{"compound": "NaCdCl3", "space_group": "R-3", "method": "r²SCAN+rVV10", "mean Bader effective charge QB of Na [e]": 0.88, "mean Bader effective charge QB of Cd [e]": 1.23, "mean Bader effective charge QB of Cl [e]": -0.71}
{"compound": "Mn₂TeO₆", "space_group": "Pbcm", "method": "r²SCAN+U", "mean Bader effective charge QB of Mn [e]": 1.90, "mean Bader effective charge QB of Te [e]": 3.43, "mean Bader effective charge QB of O [e]": -1.20}
{"compound": "Sc3RuAg2", "space_group": "P4/mmm", "method": "r²SCAN", "mean Bader effective charge QB of Sc [e]": 1.52, "mean Bader effective charge QB of Ru [e]": -1.85, "mean Bader effective charge QB of Ag [e]": -1.35}
{"compound": "Y-Pd-Zn compound Y₂PdZn₃", "space_group": "Pmm2", "method": "r²SCAN", "mean Bader effective charge QB of Y [e]": 1.69, "mean Bader effective charge QB of Pd [e]": -1.36, "mean Bader effective charge QB of Zn [e]": -0.67}
{"compound": "Sc-Hf-Ga compound Sc₄HfGa₅", "space_group": "P4/mmm", "method": "r²SCAN", "mean Bader effective charge QB of Sc [e]": 1.32, "mean Bader effective charge QB of Hf [e]": 0.96, "mean Bader effective charge QB of Ga [e]": -1.25}
{"compound": "Hf₂TiAgN (hafnium titanium silver nitride)", "space_group": "P4/mmm", "method": "r²SCAN", "mean Bader effective charge QB of Hf [e]": 1.44, "mean Bader effective charge QB of Ti [e]": 1.15, "mean Bader effective charge QB of Ag [e]": -1.89, "mean Bader effective charge QB of N [e]": -2.13}
{"compound": "Ti-Au-Zn compound TiAuZn₆", "space_group": "P4/mmm", "method": "r²SCAN", "mean Bader effective charge QB of Ti [e]": 1.17, "mean Bader effective charge QB of Au [e]": -0.93, "mean Bader effective charge QB of Zn [e]": -0.04}
{"compound": "Os-Ga compound OsGa₂", "space_group": "Fddd", "method": "r²SCAN", "mean Bader effective charge QB of Os [e]": -0.89, "mean Bader effective charge QB of Ga [e]": 0.45}